Computed values

Task: estimate the ωB97M-V/SMD//B3LYP-D4 result for the aqueous reaction between the OH⁻ anion and SiH(SiH3)2-H (a cluster analogue of silicon) that breaks the Si–H bond (explicit solvation by 2 further H2O, 1 mol dm⁻³ etchant, by an associative mechanism) (remark: this method missed its lab check; no saddle was found, so a constrained structure stands in for it).
Answer: relative electronic energy of TS2 (Si-H scission, separated reactants as zero) 4.5 kJ/mol

Q: What does ωB97M-V/SMD//B3LYP-D4 give for B–O bond scission by F⁻(aq) in the BF2–OSi(OH)3 cluster model of borosilicate glass (explicit solvation by 3 further H2O, 1 mol dm⁻³ etchant, by an associative mechanism) (remark: this method missed its lab check; the vibrations don't confirm a saddle)?
A: The electronic energy of the second transition state relative to the separated reactants (B-F forms, B-O breaks and H transfer) is -49.2 kJ/mol.

Q: What does ωB97M-V/SMD//B3LYP-D4 give for the hydrolysis of the Si–F bond in Si(SiH3)3–F (a cluster model of halogen-etched silicon) in aqueous solution (6 additional explicit water molecules, pure water, associative mechanism) (remark: this method missed its lab check; no saddle was found, so a constrained structure stands in for it)?
A: The relative electronic energy of TS2 (Si-F scission, separated reactants as zero) is -1.4 kJ/mol.